First-principles data

[PBEsol] MgSc2Co2 in Immm, at 1.5 GPa: lowest Γ-point phonon frequency excluding acoustic modes (imaginary reported as negative) = 129.0 1/cm
[PBEsol] In₄GaSb₅ in Imm2: lowest Γ-point phonon frequency excluding acoustic modes (imaginary reported as negative) = 35.00 1/cm, average κ_L at 300 K = 8.704 W/m-K, average κ_L at 300 K (isotopically pure) = 8.744 W/m-K
[r²SCAN+D3(BJ)-ATM] α-V2O5 in Pmmn: lowest Γ-point phonon frequency excluding acoustic modes (imaginary reported as negative) = 65.05 1/cm, average ε_∞ = 5.138, static refractive index n(0) averaged over directions = 2.267; vs lab value: electronic permittivity 4, refractive index 2.42
[PBEsol] PtCuIn₄ in I422: lowest Γ-point phonon frequency excluding acoustic modes (imaginary reported as negative) = 74.25 1/cm, phonon-limited in-plane resistivity ρ_ab at 300 K = 11.45 μΩ·cm, c-axis resistivity due to electron-phonon scattering at 300 K = 13.71 μΩ·cm, e-ph coupling constant = 0.498, electronic MFP λ_e (T = 300 K) = 9.530 nm
[SevenNet-l3i5 (machine-learned potential)] Ag₂MnSnSe₄ in I4̄2m, on the lattice of Ag2CdSnSe4: lowest Γ-point phonon frequency excluding acoustic modes (imaginary reported as negative) = 40.13 1/cm
[LDA] PbSnSSe in P2/m, +1.6% biaxial strain in the (010) plane: lowest Γ-point phonon frequency excluding acoustic modes (imaginary reported as negative) = -69.73 1/cm
[PBEsol] Cu₂Al in C2/m: lowest Γ-point phonon frequency excluding acoustic modes (imaginary reported as negative) = 106.5 1/cm
[r2SCAN] NbV3Pd8 in C2/m, on the lattice of Ta3NbPd8 (remark: doubtful): lowest Γ-point phonon frequency excluding acoustic modes (imaginary reported as negative) = 78.74 1/cm